* anatase (titania), (Y_Ti–H_i) defect complex, charge +1, spin 1/2, about Cs symmetry, nucleus: H with 1 O at 0.97 Å, part of the defect, 4.98 Å from the atom with the most spin: HSE06 (remark: a lower, rearranged state exists) ¹H A-tensor principal component of least magnitude -0.52 MHz, ¹H hyperfine parameter A2 (principal values ordered by magnitude) -0.63 MHz, largest-magnitude principal value of the ¹H hyperfine tensor 1.12 MHz